DFT (r2SCAN) run on Ba3Sr2Au2 (space group C2/m) finished: Au-site Vzz = 5.67 ×10²¹ V/m², Au quadrupolar asymmetry parameter ηQ = 0.66
DFT (r2SCAN) run on Pd12AuIn3 (space group No. 123) finished: Au-site Vzz = 1.06 ×10²¹ V/m², Au quadrupolar asymmetry parameter ηQ = 0.00, magnitude of the Au quadrupole coupling constant = 14.0 MHz, frequency of the uppermost Au NQR line = 6.98 MHz
DFT (r2SCAN) run on Zr5FePt2 (space group No. 55) finished: Pt-site Vzz = 21.7 ×10²¹ V/m², Pt quadrupolar asymmetry parameter ηQ = 0.23
DFT (r2SCAN) run on BaPdAuZn (space group No. 160) finished: Au-site Vzz = 24.0 ×10²¹ V/m², Au quadrupolar asymmetry parameter ηQ = 0.00, magnitude of the Au quadrupole coupling constant = 317 MHz, frequency of the uppermost Au NQR line = 159 MHz
DFT (r2SCAN) run on LaTi2Pt2 (space group No. 139) finished: Pt-site Vzz = -16.9 ×10²¹ V/m², Pt quadrupolar asymmetry parameter ηQ = 0.00
DFT (r2SCAN) run on Y3Mg3Pt2Ga (space group No. 189) finished: Pt-site Vzz = 18.4 ×10²¹ V/m², Pt quadrupolar asymmetry parameter ηQ = 0.00
DFT (r2SCAN) run on HgZnGeS4 (space group I-4) finished: Hg-site Vzz = -8.73 ×10²¹ V/m², Hg quadrupolar asymmetry parameter ηQ = 0.00, magnitude of the Hg quadrupole coupling constant = 81.7 MHz, frequency of the uppermost Hg NQR line = 40.8 MHz
DFT (r2SCAN) run on SrTiPt2Al (space group I-4m2) finished: Pt-site Vzz = 29.3 ×10²¹ V/m², Pt quadrupolar asymmetry parameter ηQ = 0.85